We ran DFT-r2SCAN on BaNb₁₀SiO₁₉ (P6₃, #173) and found that its elastic stiffness constant C11 is 325 GPa, its elastic stiffness constant C12 is 113 GPa, its elastic stiffness constant C13 is 122 GPa, its elastic stiffness constant C33 is 265 GPa and its elastic stiffness constant C44 is 122 GPa.
We ran r²SCAN+rVV10 on rhenium nitride tetrachloride (I4, #79) and found that its elastic stiffness constant C16 is 1.9 GPa.